Calculated properties

OFR2 gives Cu6Ru6Nb3Ir [P3m1] (remark: doubtful: it includes the strain energy of another functional's geometry) a mixing enthalpy with respect to P-3m1 Cu3Ru3Ir2 and P-3m1 Cu3Ru3Nb2 of 21.73 meV atom⁻¹.